Computed values

monoclinic Pd2ZnSi (P2_1, monoclinic) was studied in r²SCAN, where its atomic volume equals 14.0 Å3/atom. Mg3Al14O24 (Cm) was studied in HSE, where its calculated minimum vertical gap between the valence and conduction bands equals 6.62 eV, its mass per unit volume equals 3.61 g/cm³ and its E_hull (compound itself excluded from the hull) equals 20 meV atom⁻¹. Within r²SCAN, orthorhombic Zr3NiO (Cmcm, orthorhombic) is found to have a magnetization M of 0.00 μB/atom. Within r²SCAN, alpha-lead tetragermanate is found to have a mass per unit volume of 5.93 g/cm³, an E_hull (compound itself excluded from the hull) of 23 meV atom⁻¹ and an E_coh per atom of 4.87 eV atom⁻¹. In the lab, PbGe4O9 (otjisumeite) shows a density of 5.77 g/cm³ (single crystal, calculated from X-ray cell). Within r2SCAN+rVV10, the (101) surface of ZrTiAs (Pnma) is found to have a vacuum work function of 3.74 eV. Within r2SCAN+rVV10, tetragonal NiIn3 (P4_2/mnm, tetragonal) is found to have a magnetization M of 0.00 μB/atom. triclinic Sr15In16SnO40 (P1, triclinic) was studied in r2SCANh, where its magnetization M equals 0.00 μB/atom. Within r²SCAN, CuIn2Se3Br (P1) is found to have a mass per unit volume of 5.13 g/cm³, an E_hull (compound itself excluded from the hull) of 57 meV atom⁻¹ and an E_coh per atom of 3.14 eV atom⁻¹. Within r²SCAN, cubic NaSrSnNbO6 (F-43m, cubic) is found to have a magnetization M of 0.00 μB/atom. Within r2SCAN, harmonic, cubic HfTaV4 (F-43m, cubic) is found to have a lowest optical phonon frequency ω_opt(Γ) in r2SCAN (< 0 if imaginary) of 105 cm^-1, a highest optical phonon frequency at the Gamma point calculated with r2SCAN without LO/TO splitting of 311 cm^-1, a DFT (r2SCAN) frequency of the lowest-lying period-doubling lattice mode (imaginary taken as negative) of 21 cm^-1 and a highest lattice vibrational frequency from the r2SCAN meta-GGA of 311 cm^-1. Within r²SCAN, the point defect Te_i in triclinic Gd3Y13O24 (P1, triclinic) (remark: with the framework broken) is found to have a binding energy (BE) of one additional Te atom of -5.32 eV. monoclinic SmZrF7 (P2_1, monoclinic) was studied in HSE (remark: 4f levels left out), where its calculated Eg equals 8.45 eV. The neutral point defect v_N in monoclinic UZr3N4 (P2/c, monoclinic) was studied in r²SCAN, where its change in net spin moment caused by a single vacancy equals 0.59 Bohr magnetons. Within HSE, Hg2Nb2O7 (Fd-3m) is found to have a calculated minimum vertical gap between the valence and conduction bands of 2.69 eV and a calculated band gap with SOC of 1.99 eV. Measurements on it find a band gap of 1.8 eV (n-type electrode). Within HSE, RaTi2O5 (Pnma) is found to have a min[E_CB2(k) − E_CB1(k)] for k near the CBM (HSE06, up to 5 eV) of 0.00 eV. Within r²SCAN, orthorhombic TiFe2Co5 (Pbam, orthorhombic) is found to have a mass per unit volume of 8.05 g/cm³, an E_hull (compound itself excluded from the hull) of 80 meV atom⁻¹, an E_coh per atom of 4.84 eV atom⁻¹ and a Fermi-level density of states of 0.51 per eV per atom. Within GGA-PBEsol, the calcite-type gallium borate(10-14) surface (R-3c, rhombohedral) is found to have an E_surf of 0.77 J m-2. Within GGA-PBEsol, the trigonal Sc2Zr3N4(10-14) surface (P-3m1, trigonal) is found to have a vacuum work function of 2.77 eV. The (001) surface of PtGe2 (Pnnm) was studied in GGA-PBEsol, where its vacuum work function equals 4.71 eV. Within r2SCAN+rVV10, tetragonal ordered CdTe0.2Se0.8 (I-4m2, tetragonal) is found to have a shear modulus of 14 GPa and an E-modulus of 39 GPa. Within r2SCAN+U, a (100) slab of marokite (CaMn2O4) (remark: with the H2O split) is found to have an adsorption energy for H2O bound to a cationic metal or metalloid centre of -1.13 eV and a ΔΔE_ads(H2O − NH3) at a metal/metalloid ion site of -0.30 eV. Within r2SCAN+rVV10, rhombohedral Cu3Sn3S8 (R-3m, rhombohedral) is found to have a formation energy from the elements of -0.46 eV atom⁻¹. the orthorhombic Ca2Ga2O5(010) surface (Ima2, orthorhombic) was studied in r²SCAN, where its valence band maximum below the vacuum level equals 6.23 eV. Interstitial Sc in HfZr3O8 (I-42m) was studied in r2SCAN, against HSE06's band edges, where its donor transition level below the conduction band minimum equals 1.23 eV, its acceptor level above the VBM equals 4.99 eV and its deepest defect transition level, from the nearer of the VBM and CBM equals 1.74 eV. Within r²SCAN, tetragonal CaNiGe3 (I4mm, tetragonal) is found to have an atomic volume of 18.0 Å3/atom. Within r2SCAN+U, monoclinic CaLaMnFeO6 (Pc, monoclinic) is found to have an atomic volume of 11.3 Å3/atom. Na2Ag2Zn15 (R-3m) was studied in r²SCAN, where its shear modulus equals 37 GPa and its E-modulus equals 94 GPa. Within r2SCAN+U, orthorhombic FeGa2O4 (Imma, orthorhombic) is found to have a shear modulus of 78 GPa and an E-modulus of 207 GPa. alpha-calcium nitride was studied in r2SCAN+rVV10, where its shear modulus equals 36 GPa and its E-modulus equals 93 GPa. orthorhombic Zr4CuO2 (Cmcm, orthorhombic) was studied in r2SCAN+rVV10, where its formation energy from the elements equals -1.74 eV atom⁻¹. trigonal HgSb2 (P-3m1, trigonal) was studied in r²SCAN, where its shear modulus equals 14 GPa and its E-modulus equals 36 GPa. Within HSE, Cs2ZrSe3 (Cmcm) is found to have a calculated Eg of 2.14 eV.